Calculated properties

| Crystal | System | Theory | Remark | Result |
|---|---|---|---|---|
| hexagonal La2O3(0001), initially bare, with 3.3 O per nm² each replaced by 2 Br | 1.20 nm² supercell | r²SCAN+rVV10 | a rebuilt layer, which a real surface needn't reach | modification-induced vacuum level shift, measured against the potential deep inside the slab 1.80 eV |
| NO adsorbed on the (0001) surface of Ru precovered with 3.1 Me-amd per nm² | 1.59 nm² cell, Me-amd: N,N'-dimethylacetamidinate | optB88-vdW//rev-vdW-DF2 | the same calculation in rev-vdW-DF2 missed its lab check on clean surfaces; the layer rearranges into a higher form than its reference, and a lower one may exist | E_ads (negative if bound) -2.97 eV |
| 4H-carborundum | oxygen–aluminum defect pair (O_i–Al_Si), 4H polytype, charge +1, Cs symmetry, local vibrational mode: the highest of 4, mainly a stretch of C-O | HSE06 at r²SCAN's lattice | - | ω_harm 1346 cm^-1 |
| W(110) with 14.2 nm⁻² of F added to the clean surface | one impact of a neutral 25 eV Ar atom, incident along the normal, aimed at a point 0.1 Å from the middle of the widest gap between the top atoms, on a line that passes 1.92 Å from F 1.6 Å above the top and 1.74 Å from F 1.2 Å above the top, slab at 0 K, depths below the host's highest atom, negative above it | r²SCAN molecular dynamics | one trajectory, not a mean | increase in potential energy at t = 132.1 fs 10.22 eV |
| amorphous phase of In-Ga-Zn-O with 10:1:1 cation stoichiometry | O atom (bonded to 3 In and 1 Ga; 2.92 Å from the defect) at an O vacancy with one H 3.1 Å away (charge -1; as H on metal; the missing O was bonded to 4 In; the metals nearest to the vacant site are In at 1.7 Å, In at 1.9 Å, In at 2.2 Å, In at 3.1 Å and In at 3.7 Å) | DFT (r2SCAN) | not checked against measurements; a learned potential made the glass; it may ionize in a larger cell; metals trap two of the electrons, and in HSE06 such forms are almost never as stable as charge +1; without the cell's charged background, about 0.2 eV higher per unit of positive charge; with the core hole its sign may differ | initial-state contribution to the O 1s binding energy shift from the average over O atoms in the defect-free film 0.24 eV; O 1s binding energy shift without final-state effects, relative to the same atom in the absence of the defect -0.07 eV |
| bare Ge(100), with buckled dimers (p(2×2)) | band of the C-H stretch of CH3 bonded to N (the lower in wavenumber of 2 such; one mode per cell) at the reacting site after the step SiMe3(NMe2) → SiMe3* + NMe2*, 1.3 nm² cell | DFT (PBEsol) | not checked against measurements; the product may have lower forms; rough, from few k-points | sum of the two in-plane components of the infrared intensity per cell 650 km/mol |
| amorphous phase of In-Ga-Zn-O with 1:4:1 cation stoichiometry | O atom (bonded to 1 Ga and 2 Zn; 3.69 Å from the defect) at an O vacancy holding two H (charge +2; as one H on metal and a hydroxyl; the missing O was bonded to 3 Ga and 1 Zn; nearest metals Ga at 1.8 Å, Ga at 2.0 Å, Ga at 2.4 Å, Zn at 2.7 Å and Ga at 3.5 Å) | DFT (r2SCAN) | such values missed their lab check; a learned potential made the glass | ¹⁷O quadrupolar coupling constant C_Q 5.41 MHz; quadrupolar asymmetry 0.57 |
| clean Sc2O3(111) surface of the bixbyite phase | reaction Sc(CF3COO)3* + 3 H* (on O) → Sc vacancy holding 3 H + Sc(CF3COO)3(g) at a top Sc atom (originally bonded to 5 O), 1.67 nm² supercell | ωB97M-V//r²SCAN+rVV10 | not checked against measurements; a state may be metastable | E_des(etch product) 6.26 eV |